First-principles data

| Compound | Space group | Functional | Remark | E_form [eV atom⁻¹] | experimental value |
|---|---|---|---|---|---|
| monoclinic C20H12I2N4O4 | Cc | HSE06+D3(BJ) | doubtful: it includes the strain energy of another functional's geometry | -0.11 | - |
| rhombohedral MgPSe3 | R-3 | rev-vdW-DF2 | - | -0.61 | - |
| Pd2MnGa | Fm-3m | DFT-r2SCAN | - | -0.60 | formation enthalpy -218 kJ/mol (L21) |
| orthorhombic RuCo2NiPtAl5 | Amm2 | DFT-PBEsol | - | -0.70 | - |
| trigonal KLiAgF6 | P-31c | DFT-r2SCAN | - | -1.97 | - |
| cubic NaCdPbSb | F-43m | MACE-MPA-0 (machine-learned potential) | - | -0.09 | - |
| HfPt3Si4 | Pm | DFT-HSE06 | doubtful: it includes the strain energy of another functional's geometry | -0.67 | - |
| orthorhombic ordered Mg0.4Zn0.6Se0.2S0.2Te0.6 | C222_1 | DFT-HSE06 | doubtful: it includes the strain energy of another functional's geometry | -0.84 | - |
| tetragonal Cd2HgTe3 | I4/mmm | SevenNet-l3i5 (machine-learned potential) | - | -0.20 | - |
| trigonal ordered BiSI0.5Cl0.5 | P3m1 | PBEsol+D3 | doubtful: it includes the strain energy of another functional's geometry | -0.66 | - |
| orthorhombic SrSnZnSb2 | Cmc2_1 | DFT-r2SCAN | - | -0.47 | - |
| monoclinic Na2PbBr4 | C2/m | DFT-HSE06 | - | -1.39 | - |